Calculated properties

(0001)-oriented β-Si<sub>3</sub>N<sub>4</sub> covered by NH<sub>2</sub> and NH species at respective areal densities of 6.0 and 6.0 per nm², etch step (*N)ZrF3 + HF(g) + H2O(g) → *NH + H2O(g) + ZrF4(g) (HF breaking the last Zr-N back bond, with H2O as the proton's relay; once the site has reacted with 2 HF; Zr in place of the reacting Si atom; the site also has a dative bond to *NH2), 1.50 nm² surface cell
functional: r2SCAN+rVV10
zero-point correction to the activation barrier (from the adsorbed state): 0.01 eV
zero-point correction to the transition-state energy (relative to the separated reactants): 0.15 eV
zero-point correction to the co-adsorption energy of both molecules before reaction: 0.14 eV
zero-point correction to the reaction energy (from the separated reactants to the separated products): 0.05 eV